layered perovskite strontium orthotitanate, +0.5% biaxial strain in the (001) plane by PBEsol (remark: doubtful) -> mean electron mass 0.60 m_e
tin diselenide (SnSe₂) (R3m, #160), at 0.5 GPa by vdW-DF-cx -> density of states within about 0.2 eV of the Fermi level 0.408 states/eV per atom, mean Fermi velocity 6.543 10⁵ m/s
Ni₂CoAuSe₈ (C2/m, #12) by optPBE-vdW (remark: doubtful: it includes the strain energy of another functional's geometry) -> energy of formation -0.18 eV/atom
TiPtS4 (P2/m), at 1.5 GPa by HSE06 -> computed band gap 1.03 eV
Re₃Pt₅ (Cmmm, #65) by PBEsol -> bulk modulus 329 GPa
Rb2TeAt6 (I4/m) by PET-MAD-S 1.6 (machine-learned potential) -> volume 49.6 Å³/atom
GdNi₂Ge₂ (I4/mmm, #139) by PBEsol -> density of states within about 0.2 eV of the Fermi level 0.718 states/eV per atom, spin polarisation near the Fermi level -13.20 %, largest spin moment on one atom 6.810 μB
Nb₂AgTe₄ (P3m1, #156) by rev-vdW-DF2 -> energy of formation -0.32 eV/atom